We ran SevenNet-l3i5 (machine-learned potential) on SrLa2TiO6 (R-3) and found that its average volume per atom is 15.1 Å3/atom.

We ran HSE06 on AuAgF6 (#148) and found that its formation enthalpy is -1.03 eV/atom.

We ran r2SCAN on Zr3IrAu2Zn3 (#189) and found that its calculated density is 11.10 g cm⁻³, its mean nearest-neighbor separation is 2.710 Å, its lattice parameter a is 7.506 Å, its length of lattice vector c is 3.236 Å and its Au-site bond length averaged over the 9 nearest neighbours is 2.823 Å.

We ran r2SCAN on CaCuAl6 (#123) and found that its ρab (phonon-limited, 300 K) is 10.14 μΩ cm, its phonon-induced electrical resistivity in the c direction at 300 K is 17.55 μΩ cm, its total EPC strength λ is 0.218 and its electronic mean free path ℓ at 300 K is 20.49 nm.

When Fr2Li3Cl5 (C2/m) is calculated with HSE06, the formation enthalpy is -1.97 eV/atom.

When Ti8NbVCo2 (#139) (+2% isotropic strain within the (001) plane) is calculated with r2SCAN, the density of states within about 0.4 eV of the Fermi energy is 1.494 states/eV per atom.

When HgP2 (P63/mmc) is calculated with BEEF-vdW (remark: doubtful: it relaxed to a cell whose proportions differ from the given one's by over 8%), the formation enthalpy is 0.04 eV/atom.

When Mg2Sr (#227) is calculated with HSE06 (remark: doubtful), the density of states within about 0.2 eV of the Fermi energy is 0.745 states/eV per atom.

When V4CN3 (Cmm2) (on the lattice of Ta4CN3) is calculated with PBEsol, the total EPC strength λ is 0.540 and the electronic mean free path ℓ at 300 K is 1.680 nm.

We ran PBEsol on In4Al2PN5 (#156) and found that its bulk modulus B0 is 129 GPa.

When Mn2CoZn (#99) (under biaxial strain of +1.5% in the (100) plane, other dimensions fixed) is calculated with PBEsol+DMFT, the maximum long-time d-shell magnetic moment in the paramagnetic phase is 3.590 μB and the largest instantaneous d-shell moment m_inst is 3.716 μB.

When TiMoSi2 (Pmn21) is calculated with PBEsol (remark: without LO-TO splitting), the highest-frequency Γ mode without LO–TO splitting is 427 1/cm.

When CdSiF6 (#225) is calculated with r2SCAN, the calculated density is 3.555 g cm⁻³, the mean nearest-neighbor separation is 1.755 Å, the lattice parameter a is 7.805 Å and the Cd-site bond length averaged over the 6 nearest neighbours is 2.213 Å.

We ran HSE06 on Ba2ZnF6 (#164) (under uniaxial strain of -1.5% in the [0001] direction) and found that its theoretical Eg (direct) is 8.379 eV.

We ran PBEsol on ZrPtGe (#187) and found that its theoretical band gap Eg is 0.00 eV.

We ran r2SCAN on MgSc2GeO6 (#148) and found that its frequency of the lowest Γ-point optical mode (negative values denote imaginary frequencies) is 227.6 1/cm, its Tr(κL)/3 at 300 K is 11.04 W m⁻¹ K⁻¹, its phonon thermal conductivity perpendicular to the c-axis at 300 K is 11.77 W m⁻¹ K⁻¹, its c-axis phonon thermal conductivity κph at T = 300 K is 9.579 W m⁻¹ K⁻¹ and its Tr(κL)/3 at 300 K with zero isotopic mass variance is 11.12 W m⁻¹ K⁻¹.

We ran B3LYP+SOC on LuInV2O8 (#119) and found that its frequency of the highest optical mode at Γ in the computed cell is 934.7 1/cm.

We ran PBEsol on CaCu4Cd (#216) and found that its density of states within about 0.2 eV of the Fermi energy is 0.586 states/eV per atom, its Hill shear modulus is 39.17 GPa, its Young's modulus (Voigt–Reuss–Hill average) is 103.7 GPa, its elastic stiffness c11 is 142.0 GPa, its elastic stiffness c12 is 75.82 GPa and its elastic stiffness c44 is 43.85 GPa.

As measured, unstrained CdS (wurtzite, P63mc) has a band gap of 2.41 eV (direct). When rock-salt CdS (#225) (+0.5% isotropic strain within the (110) plane) is calculated with HISS, the theoretical band gap Eg is 1.64 eV.

We ran HSE06 on CaCu2SiS4 (#121) (remark: without LO-TO splitting) and found that its highest-frequency Γ mode without LO–TO splitting is 523 1/cm.

We ran HSE06 on B3P2Sb (Imm2) and found that its theoretical band gap Eg is 1.19 eV.

When NbWS3Te (#156) is calculated with MS-B86bl, the density of states within about 0.2 eV of the Fermi energy is 0.521 states/eV per atom.

When Ti2PdAl3 (#166) is calculated with vdW-DF-cx, the net spin moment is 0.26 μ_B/atom.

When TlCd2BO3BrCl (#146) is calculated with Hartree-Fock, the bulk modulus B0 is 25 GPa.